Computed values

At the DFT (r2SCAN) level, Si diffusion along the (21-31) twin boundary in hcp Ru (remark: this method missed its lab check) shows an Em of the substitutional Si–Ru vacancy pair along [1̄21̄3̄] of 1.38 eV, a migration barrier of the pair of substitutional Si and a vacancy on Ru sites (in the plane, perpendicular to [-12-1-3]) of 1.95 eV, a silicon interstitial or interstitialcy migration barrier in the [1̄21̄3̄] direction of 1.70 eV and a migration barrier of the Si interstitial or interstitialcy (in the plane, perpendicular to [-12-1-3]) of 2.20 eV.